{"compound": "bilayer of GaSe-type Ga2SSe (S-Ga-Ga-Se from the bottom) on ZrS2 in AbC BaaB stacking", "system": "bottom-up stacking notation, uppercase anions, strained into a commensurate 1×1 cell", "method": "LDA", "remark": "not checked against measurements", "energy relative to AbC AccA stacking [meV per unit cell]": 18.87, "interlayer spacing between the facing atomic planes [Å]": 2.960, "electrostatic potential step (vacuum above minus below) [mV]": 190.4, "interlayer shear mode of rigid layers [cm-1]": 13.1, "interlayer breathing mode of rigid layers [cm-1]": 32.5}
{"compound": "HZO", "space_group": "Pc", "system": "Sc_Hf, polar orthorhombic phase, Hf and Zr in alternate (001) planes, charge +1, spin 1, about C1 symmetry, nucleus: Sc with 7 O at 2.08 to 2.25 Å, part of the defect, 2.15 Å from the atom with the most spin", "method": "PBEsol on HSE06 geometries", "remark": "a lower, rearranged state exists", "net spin on the atom (in its Voronoi cell) [electrons]": -0.017}